Calculated properties

- YGeTe4 (Cmcm, no. 63): r2SCAN+D4 Fermi-level density of states 0.214 per eV per atom
- CuYGe (P63/mmc, no. 194): r²SCAN Fermi-level density of states 0.301 per eV per atom
- Cu8KSe8 (Cmmm, no. 65): r2SCAN+rVV10 Fermi-level density of states 0.61 per eV per atom